Computed values

Task: estimate the DD-PBE0 on HSE06 geometries result for rhodium at the hafnium position in monoclinic hafnium dioxide [P21/c] (charge +2, spin 3/2, about C1 symmetry, nucleus: Hf with 7 O at 2.02 to 2.27 Å, 3.88 Å from the atom with the most spin) (remark: a lower, rearranged state exists).
Answer: atomic spin population (Voronoi partitioning) -0.009 electrons

Task: estimate the HSE06 result for a vacancy on the silicon sublattice complexed with sulfur at the carbon position in 4H-silicon carbide (4H polytype, charge +1, spin 3/2, on the hexagonal site of Si and the quasi-cubic site of C, about Cs symmetry, nucleus: Si with 4 C at 1.84 to 1.89 Å, 1.84 Å from the atom with the most spin, mean of 4 alike) (remark: a state with opposed spins is lower; the ground state is unsure).
Answer: atomic spin population (Voronoi partitioning) 0.009 electrons, local s-channel spin population (PAW-sphere projection) -0.004 electrons, site-projected net spin of p character (PAW sphere) -0.008 electrons and d-projected spin magnetization within the atom's PAW sphere 0.011 electrons